According to r2SCAN+D3(BJ), WMo3S8 [Imm2, No. 44] (uniaxially strained by -3% along [001]) has a calculated band gap of 1.06 eV.
According to HSE03, an ultrathin sheet of HfZrP2ICl has a calculated band gap of 1.59 eV.